Simulation summary

DFT-LDA gives Ga2SbAs (space group I-42d) a mean atomic volume of 25 Å³ per atom.
DSH gives FrAu2CuSe2 (space group C2/m, no. 12) (+2% uniaxial strain along [010]) a calculated band gap of 3.0 eV.
MEAM (force field) gives L12 PtNi3 (space group Pm-3m, no. 221) (+1% biaxial strain in the (110) plane) a strain energy per atom of 2.684 meV atom⁻¹ and a mean biaxial stress (tension positive) of 3.561 GPa.
HSE06 hybrid DFT predicts that Pb4SSeTe2 (space group Pm, no. 6) has a calculated band gap of 0.8 eV.
M06-SX predicts that CuAl3P2Se2 (space group P-4m2, no. 115) has a calculated min. direct gap of 2.126 eV.
r2SCAN meta-GGA predicts that Cs4TeSeS4 (space group Cm, no. 8) has a mh* (harmonic average over directions) of 5.514 mₑ, a maximum zone-centre vibrational frequency of the computational cell of 373.2 cm-1 and a formation energy referenced to the Cmc21 phases of Cs2SeS2 and Cs2TeS2 of 0.401 meV atom⁻¹.
optPBE-vdW gives HfTaNi4Si4 (space group Cmmm, no. 65) a lowest q = 0 optical phonon frequency ν_opt (minus sign if imaginary) of 87.82 cm-1.
DFT (PBEsol) gives Sr2Zn3Ge (space group R-3m) a ΔEf of -0.3 eV/atom.
HISS gives NbW3 (space group P4/mmm, no. 123) an elastic-constant Debye temperature TD of 370.8 K.
PET-MAD-S 1.6+D3(BJ) (machine-learned potential) predicts that MgAt2 (space group P4_2/nmc, no. 137) has a mean atomic volume of 42 Å³ per atom.
r2SCAN+SOC predicts that Cs4TlCl5 (space group I4) (-1.2% uniaxial strain along [100]) has a calculated band gap of 4.3 eV.
evGW@r2SCAN predicts that Ba2SrCdS4 (space group P2/m, no. 10) has a calculated min. direct gap of 3.449 eV.